## monoclinic HfO2, complex of a C-on-O substitution and an Y-on-Hf substitution, charge +3, on the O site with 3 Hf at 2.04 to 2.14 Å
r²SCAN results
O Bader charge (one atom, 1.5 Å from the defect center): -1.27 e
O Bader charge (one atom, 2.2 Å from the defect center): -1.36 e
O Bader charge (one atom, 2.3 Å from the defect center): -1.33 e
O Bader charge (one atom, 2.5 Å from the defect center): -1.27 e
Hf Bader charge (one atom, 2.5 Å from the defect center): 2.54 e
Hf Bader charge (one atom, 2.7 Å from the defect center): 2.58 e